Calculated properties

At the r²SCAN+U level, Sr3Mn2GaO9 (P-3m1) shows a magnetic polarization J of 0.48 T and a spin polarization at the Fermi level of -99 %.
According to DFT-r2SCAN, Fe5Ni4 (I4/mmm) has a magnetic polarization J of 1.94 T and a spin polarization at the Fermi level of -67 %.
According to r²SCAN+U, AlVO3 (Pnma) has a magnetic polarization J of 0.52 T.
According to DFT-r2SCAN, Ba8MgIn2 (C2/m) has a magnetic polarization J of 0.023 T and a spin polarization at the Fermi level of 27 %.
At the DFT-r2SCAN level, Ti13Bi3 (Amm2) shows a magnetic polarization J of 0.17 T and a spin polarization at the Fermi level of 34 %.
According to r²SCAN+U+rVV10, NiClF2 (R-3m) has a magnetic polarization J of 0.26 T and a spin polarization at the Fermi level of -4 %.
At the DFT-r2SCAN level, ZrNi9Zn2 (P4/mmm) shows a magnetic polarization J of 0.23 T and a spin polarization at the Fermi level of -66 %.
At the DFT-r2SCAN level, YMn2Al9 (P6/mmm) shows a magnetic polarization J of 0.020 T and a spin polarization at the Fermi level of -7 %.